Calculated properties

LiFeSe4O10 (Pnc2, no. 30)
functional: r²SCAN+U
vibrational Helmholtz free energy at 50 K: 66 meV per atom
vibrational Helmholtz free energy at 100 K: 64 meV per atom
vibrational Helmholtz free energy at 200 K: 53 meV per atom
vibrational Helmholtz free energy at 298 K: 35 meV per atom
vibrational Helmholtz free energy at 600 K: -57 meV per atom
vibrational Helmholtz free energy at 1000 K: -234 meV per atom